Compound & Space group & Case & Method & Net spin moment of the cell [μB] & Largest spin moment on one atom [μB] \\
\hline
Ba3Hf2ZrO9 & P-3m1 & N substituting for O (next to 1 Hf and 1 Zr), 1 in 18 & PBEsol & 1 & 0.637 \\
FeCaSbO₅ & C2/c & nickel atom occupying an iron lattice site, 1 in 4 & r2SCAN+rVV10 & 2 & 3.835 \\
breyite (CaSiO3) & P-1 & Cu substituting for Ca (site 3 of 3), 1 in 6 & PBEsol & 1 & 0.591 \\
Sb2AsS2 & C2/m & Cr substituting for Sb (3-fold site), 1 in 12 & r2SCAN+D3(BJ) & 3 & 3.001 \\
CsC₂N₅ & C2/c & aluminum atom occupying a carbon lattice site (2-fold site), 1 in 8 & r2SCAN+rVV10 & 1 & 0.652 \\
wurtzite indium(III) nitride & - & lithium atom occupying an indium lattice site, 1 in 18 & HISS & 2 & 0.518 \\
Cd5ZnS3Se3 & R3 & Sb substituting for Se (site 3 of 3), 1 in 12 & r2SCAN+D3(BJ)-ATM & 1 & 0.271 \\
SrBa₂SeO₆ & Fm-3m & phosphorus atom occupying an oxygen lattice site, 1 in 24 & LMBJ & 1 & 0.401 \\